Simulation summary

At the PBEsol level, the point defect Hf_Y in orthorhombic In8CoY2 [#65] (1 in 6) shows a ΔE_sub of 1.5 eV.
At the r2SCAN+rVV10 level, the point defect Na_Mo in 2H-molybdenum diselenide [#194] (1 in 8) (remark: doubtful: it includes the strain energy of another functional's geometry) shows a ΔE_sub of 4.4 eV.